Task: estimate the DFT (PBEsol) result for K3Sb (P63/mmc) (+2% biaxial strain in the (0001) plane) (remark: without LO-TO splitting).
Answer: highest phonon wavenumber at q = 0 (without LO–TO splitting) 132 cm^-1

Task: estimate the r2SCAN+D4 result for AuTh (Cmcm) (biaxially strained by +3% in the (001) plane, cell otherwise fixed).
Answer: average DOS within approximately ±0.2 eV of the Fermi level 1.114 states/eV per atom and Fermi-surface average of v_F 3.191 10⁵ m/s

Task: estimate the SCAN result for titanium digermanide (Cmcm).
Answer: average DOS within approximately ±0.2 eV of the Fermi level 0.305 states/eV per atom

Task: estimate the WC result for GaInO3 (R3c) (-1.5% biaxial strain in the (0001) plane).
Answer: directional harmonic mean hole mass ⟨1/m_h*⟩⁻¹ 1.418 m₀, energy difference ΔE with respect to the unstrained lattice 6.149 meV/atom and average in-plane stress (σ_xx + σ_yy)/2 (tensile > 0) -5.944 GPa